We ran r2SCAN on Ar at the Σ17 (410)[001] symmetric tilt grain boundary in fcc Cu (one solute atom per 0.79 nm²) (remark: this method missed its lab check) and found that its solute binding energy at the most stable site relative to a substitutional site in bulk Cu, negative if bound is -2.01 eV.